compound; symmetry; case; theory; remark; ³¹P A-tensor principal component of least magnitude [MHz]; intermediate-magnitude principal value of the ³¹P hyperfine tensor [MHz]; ³¹P A-tensor principal component of greatest magnitude [MHz]
zinc-blende GaP; F-43m; phosphorus–gallium divacancy, charge -3, spin 1/2, about Cs symmetry, nucleus: P with 4 Ga at 2.35 to 2.41 Å, 2.41 Å from the atom with the most spin; HSE06 hybrid DFT; the isotropic part lacks core polarization; 134; 137; 179
quartz (SiO2); P3221; P-on-Si substitution, charge 0, spin 1/2, about C2 symmetry, nucleus: P with 4 O at 1.59 to 1.67 Å, part of the defect and with the most spin; HSE06 hybrid DFT; "this charge is never the stable one; the isotropic part lacks core polarization"; 2984; 3024; 3417